Calculated properties

aqueous [Fe(C5H5N)(H2O)5]³⁺ (octahedral, sextet, ligand bound by 1 ring N; ligand, in any protonation state: pyridine) was studied in B3LYP-D4/C-PCM with no outer waters, where its Fe–N(ring) distance equals 2.079 angstrom, its minimum Fe–O(H2O) bond distance equals 2.044 angstrom and its longest Fe–water bond distance equals 2.077 angstrom.
[Fe(C$_2$H$_3$N$_3$)(H$_2$O)$_5$]²⁺(aq) (octahedral, quintet, ligand bound by 1 ring N, protonated at ring N; ligand, in any protonation state: 1,2,4-triazole) was studied in B3LYP-D4/C-PCM with no outer waters, where its Fe–N(ring) distance equals 2.132 angstrom, its minimum Fe–O(H2O) bond distance equals 2.161 angstrom and its longest Fe–water bond distance equals 2.186 angstrom.
aqueous [Fe(C6H5N3)(H2O)5]³⁺ (octahedral, sextet, ligand bound by 1 ring N, protonated at ring N; ligand, in any protonation state: benzotriazole) was studied in B3LYP-D4/C-PCM with no outer waters, where its Fe–N(ring) distance equals 2.064 angstrom, its minimum Fe–O(H2O) bond distance equals 2.038 angstrom and its longest Fe–water bond distance equals 2.062 angstrom.